DFT results

In on Hf's site near the interface of amorphous HfO2 on amorphous InGaZn4O7, 0.7 Å into the amorphous HfO2 from interface 1, at a site bonded to 5 O / DFT (r2SCAN) (remark: one site in one model; shallow levels aren't counted) / equilibrium trap charge state with EF at Ev of a-InGaZn4O7 1 e / defect charge state with the Fermi level at the conduction band edge of amorphous InGaZn4O7 -1 e
an O vacancy near the interface of amorphous Al2O3 on amorphous InGaZn4O7, 1.4 Å into the amorphous InGaZn4O7 from interface 2, at a site bonded to 2 In + 2 Zn / hybrid DFT (HSE06) (remark: one site in one model; shallow levels aren't counted; a lower structure may be missing) / equilibrium trap charge state with EF at Ev of a-InGaZn4O7 2 e / defect charge state with the Fermi level at the conduction band edge of amorphous InGaZn4O7 0.00 e